Computed values

TcCr₂Li₄O₇ (#1) was studied in r2SCAN+rVV10, where its largest atomic magnetic moment equals 2.35 μ_B and its μ_0M equals 0.68 T.
Within r2SCAN+U, Cr₃AlO₆ (#5) is found to have a largest atomic magnetic moment of 2.40 μ_B, a μ_0M of 0.00 T and an energy by which FM order is favored over the best competing order of -46 meV per magnetic atom.
Within r²SCAN, CoMoO₅P (#15) is found to have a largest atomic magnetic moment of 2.40 μ_B, a μ_0M of 0.00 T and an energy by which FM order is favored over the best competing order of -111 meV per magnetic atom.
Within r2SCAN+U, MnNiF₆ (#163) is found to have a largest atomic magnetic moment of 2.55 μ_B, a μ_0M of 0.66 T and an energy by which FM order is favored over the best competing order of 4 meV per magnetic atom. In the lab, MnNiF6 (LiSbF6 type, R-3) shows a saturation moment per atom of 0.569 μB (4.2 K, magnetization vs 1/H).